Computed values

Si<sub>2</sub>CGe (space group Fmm2), -1.6% uniaxial deformation along [001] by MACE-MPA-0 (machine-learned potential) -> energy relative to the unstrained cell 0.940 meV/atom, uniaxial stress, positive in tension -1.175 GPa
SrPdSb (space group P-6m2), +2% uniaxial deformation along [1-100] by PET-OMAD-S (machine-learned potential) -> volume 26 Å³/atom